DFT results

We ran PBE0-D3(BJ)//ωB97X-D3(BJ) on electron-impact ion-pair formation from gas-phase CoBr(CO) producing CoBr⁻ and CO⁺ (remark: not checked against measurements; a ground state's spin is unsure) and found that its thermochemical threshold energy at 0 K is 14.40 eV.
When the reaction O-H* + Mo(NMe2)4 → O-Mo(NMe2)3* + HNMe2 (Mo(NMe2)4 = tetrakis(dimethylamido)molybdenum) on monoclinic ZrO2(-111), hydroxylated (4.5 bridging OH per nm²) (A = 1.33 nm², P = 10 Pa) is calculated with transition-state theory on rev-vdW-DF2//r2SCAN+rVV10 (remark: this method missed its lab check on sticking probabilities; a lower path may exist; includes a rearrangement of the surface; its electronic state is in doubt), the log10 of the net rate per site in s⁻¹, ignoring competing reactions (150 °C) is -0.6, the log10 of the net rate per site in s⁻¹, ignoring competing reactions (250 °C) is -1.6, the log10 of the net rate per site in s⁻¹, ignoring competing reactions (350 °C) is -2.3 and the log10 of the net rate per site in s⁻¹, ignoring competing reactions (450 °C) is -2.8.
We ran HSE06 on r2SCAN+rVV10 geometries on charge-compensated Sm-doped tetragonal Hf0.5Zr0.5O2 (P42/nmc) with Sm on 18.8% of cation sites and vacancies on 4.69% of O sites (stress-free, Hf13Zr13Sm6O61 SQS supercell, one configuration) (remark: the same calculation in r2SCAN+rVV10 missed its lab check; the polar phase is strongly distorted; a more distorted form of the stress-free polar phase is lower; the tetragonal cell is distorted, and is tetragonal only on average; nearer to cubic than to tetragonal) and found that its energy relative to the polar Pca21 phase is -84.3 meV per formula unit.
When gaseous MgFCl (name: chlorofluoromagnesium) is calculated with ωB97M-V//ωB97X-D3(BJ), the Mg 3s share of the extra electron's orbital in the relaxed anion is 63 %, the Cl 3p share of the extra electron's orbital in the relaxed anion is 6 %, the share of the extra electron's orbital in the relaxed anion that lies outside the free atoms' occupied shells is 26 % and the root-mean-square radius of the extra electron's orbital in the relaxed anion is 2.4 Å.
When dissociation of adsorbed CH2CH into CH2C* and H* on Si-terminated Mo3Si(110) is calculated with optB88-vdW//rev-vdW-DF2 (remark: not checked against measurements), the reaction energy (each species adsorbed separately) is 0.35 eV.
When the reaction Ta(N(CH3)2)5(g) + 4 [Al(CH3)2Cl]2(g) + 2 H2(g) → Al3Ta(s) + Al(CH3)3(g) + 4 Al(CH3)Cl2(g) + 5 CH3NCH2(g) + 9 CH4(g) is calculated with rev-vdW-DF2 (remark: this method missed its lab check, putting depositions too far uphill), the electronic reaction energy is 5.61 eV, the reaction free energy with each gas at 1 bar (200 °C) is -3.05 eV, the reaction free energy with each gas at 1 bar (300 °C) is -4.76 eV and the reaction free energy with each gas at 1 bar (400 °C) is -6.43 eV.
When an H atom (neighbours In at 1.84 Å (which has 4 O), In at 1.91 Å (5 O); nearest O at 2.52 and 2.77 Å) at an O vacancy holding one H (charge 0; as H on metal; the missing O was bonded to 2 In, 1 Ga and 1 Zn; nearest metals In at 2.0 Å, In at 2.0 Å, In at 2.6 Å, In at 3.3 Å and Ga at 3.5 Å) in In-Ga-Zn oxide (amorphous, 5:1:3 metal atomic ratio) is calculated with LAK on r2SCAN geometries (remark: a learned potential made the glass; the structure isn't a minimum in HSE06; it may ionize in a larger cell; this form is never the stable one in HSE06), the net s spin on the atom (in its PAW sphere) is 0.008 electrons.
When Be_In at the (111) intrinsic stacking fault in cubic InAs [F-43m] (defect charge of -1) is calculated with PBEsol on rescaled r2SCAN geometries (VASP) (remark: not checked against measurements; uncertain by about 0.005 eV from the potential step across the fault), the segregation energy (on the site nearest the fault plane, negative if bound, from the side of the polar fault on which the guest's energy is lower) is 0.049 eV and the segregation energy (on the lowest site near the fault, negative if bound, from the side of the polar fault on which the guest's energy is lower) is 0.025 eV.
When the reactant complex of the gas-phase protolysis MoO2Cl2 + (CH3)2NNH2 → MoO2(CH3N(CH3)NH)Cl + HCl (singlet) is calculated with ωB97X-D3(BJ), the H-Cl distance (bond that the reaction forms) is 2.49 Å and the H-Cl Mayer bond order (bond that the reaction forms) is 0.04.
We ran r2SCAN on HSE06 geometries on B on Si's site next to P on Si's site in α-quartz SiO2 [P3221] (charge -1, spin 1/2, about C1 symmetry, nucleus: O with 1 B at 1.49 Å and 1 P at 1.60 Å, 1.6 Å from the atom with the most spin) (remark: this charge is never the stable one) and found that its quadrupole coupling eQVzz/h of ¹⁷O is -6.52 MHz and its net spin on the atom (in its Voronoi cell) is 0.189 electrons.
When the band of the Ge-Si stretch of SiH3 bonded to Ge (mixed with the motion of the slab's own bonds; one mode per cell) at the reacting site after the step SiH4(g) → SiH3* + H* (at two bonded surface atoms (bare Ge and bare Ge)) on H-terminated Si(110) (apart from the reaction site) (1.3 nm² surface cell) is calculated with rev-vdW-DF2 (remark: the product may have lower forms), the mean length of the stretching bonds is 2.402 Å.
We ran ωB97M-V/C-PCM//B3LYP-D4 on the cleavage of the Si–Si bond in the Si cluster model Si(SiH3)2(OH)-SiH3 by HF in water (extra explicit waters: 6, etchant: 1 M, mechanism: associative) (remark: this method missed its lab check) and found that its Gibbs energy barrier at 25 °C (largest rise from the reactants or any minimum reached first) is 106.3 kJ/mol and its log10 of the Eyring rate per bond in s⁻¹ (25 °C, 1 mol/L of etchant) is -5.8.
When the second transition state in the aqueous cleavage of the Ge-H bond of Ge(OH)3-H by F⁻ (3 further explicit waters, etchant at 1 mol/L, associative path; at this point: Ge-H breaks) is calculated with ωB97M-V/SMD//B3LYP-D4, the Ge-H Wiberg bond order (bond to the leaving group) is 0.08, the intrinsic atomic orbital charge on the central Ge is 1.78 e and the intrinsic atomic orbital charge on the leaving H is -0.46 e.
When the [1-210] symmetric tilt grain boundary with boundary plane (20-21) in hcp Zr is calculated with PBEsol + Landauer transport (remark: the same calculation in r2SCAN missed its lab check), the specific resistance is 1.92 fΩ m², the mean electron reflection probability is 50.0 % and the Landauer conductance per area is 0.2608 ×10¹⁵ S/m².
We ran LAK on r2SCAN geometries on an In atom (bonded to 5 O; 3.06 Å from the defect) at interstitial H (charge +1; as a hydroxyl; nearest metals In at 2.9 Å, In at 2.9 Å, In at 2.9 Å, In at 3.1 Å and In at 3.1 Å) in In2O3 in the amorphous phase (remark: such values missed their lab check, which had only other elements; a learned potential made the glass) and found that its quadrupole coupling C_Q of ¹¹⁵In is -169 MHz.
When an O atom (neighbours Ga at 1.77 Å (which has 4 O), Ga at 1.86 Å (4 O), In at 2.10 Å (5 O); 3.3 Å from the defect) at an O vacancy (charge +2; the missing O was bonded to 1 In and 2 Ga; nearest metals Ga at 2.1 Å, In at 2.2 Å, Ga at 2.4 Å, Zn at 3.0 Å and Ga at 3.0 Å) in a-InGaZnO4 cooled at a rate of 270 × 10¹² K/s is calculated with LAK on r2SCAN geometries (remark: such values missed their lab check; a learned potential made the glass; includes a lasting rearrangement of the glass), the quadrupole coupling C_Q of ¹⁷O is 5.38 MHz and the field-gradient asymmetry η is 0.73.
We ran r2SCAN+rVV10 on the reaction Mg(C5H5)2(g) → MgC5H5* + C5H5* (dissociative adsorption; MgC5H5 goes to the As atom and C5H5 to the Al atom) at two bonded surface atoms (bare Al and bare As) on clean (110)-oriented AlAs surface (1.36 nm² supercell) and found that its zero-point correction to the adsorption energy before reaction is 0.00 eV.
When dissociative electron ionisation of isolated Al(NCO)3 (products: Al(NCO)2, NCO⁺, 2 e⁻) is calculated with ωB97M-V//ωB97X-D3(BJ) (remark: not checked against measurements), the thermochemical threshold energy at 0 K is 17.06 eV.
When gaseous PdMe2 (name: dimethylpalladium) is calculated with ωB97M-V//ωB97X-D3(BJ), the Pd 4d share of the orbital emptied by vertical ionization is 48 %, the C 2p share of the orbital emptied by vertical ionization is 43 %, the Pd 5s share of the orbital emptied by vertical ionization is 4 % and the root-mean-square radius of the orbital emptied by vertical ionization is 1.5 Å.
When a Ga atom (bonded to 4 O; 3.45 Å from the defect) at interstitial H (charge -1; as a hydroxyl; nearest metals Ga at 2.5 Å, In at 2.5 Å, Ga at 2.5 Å, Ga at 2.8 Å and In at 2.9 Å) in amorphous ternary oxide containing indium and gallium in a mole ratio of 1 to 5 is calculated with HSE06 on r2SCAN geometries (remark: such values missed their lab check; a learned potential made the glass; metals trap two of the electrons, and in HSE06 such forms are almost never as stable as charge +1), the quadrupole coupling C_Q of ⁷¹Ga is 15.9 MHz.
When the gas-phase reaction VFCl3 → VCl3 + F is calculated with a collision-limit estimate on ωB97M-V//PBE0-D3(BJ) (remark: not checked against measurements; unsure, as CCSD(T) disagrees), the log10 of an upper bound on the high-pressure rate constant in s⁻¹ (200 °C) is -29.7, the log10 of an upper bound on the high-pressure rate constant in s⁻¹ (300 °C) is -21.5 and the log10 of an upper bound on the high-pressure rate constant in s⁻¹ (400 °C) is -15.8.
We ran one-shot HSE06 on r2SCAN+rVV10 orbitals and geometries on an m-HfO2 (-111) slab in vacuum (P21/c, 6 cation layers) (2 Hf replaced by La in the middle of the film, with 1 O vacancy, per 44 Å² cell, no adsorbates) (remark: not checked against measurements) and found that its solution energy (taking up hexagonal La2O3 and giving off monoclinic HfO2) is 1.082 eV per La.
We ran PBE0-D3(BJ)//ωB97X-D3(BJ) on gaseous HfCl2(OEt) (name: dichloro(ethoxo)hafnium) (remark: not checked against measurements) and found that its vertical ionization energy is 7.34 eV, its adiabatic ionization energy is 7.02 eV, its vertical electron affinity is 0.80 eV, its adiabatic electron affinity is 0.83 eV and its anion vertical detachment energy is 0.93 eV.
When the gas-phase ion-pair formation e⁻ + (SiMeCl2)2 → CH3SiCl2SiCl2⁻ + CH3⁺ + e⁻ (parent molecule: 1,1,2,2-tetrachloro-1,2-dimethyldisilane) is calculated with r2SCAN-D4//ωB97X-D3(BJ) (remark: not checked against measurements), the thermochemical threshold energy at 0 K is 11.01 eV.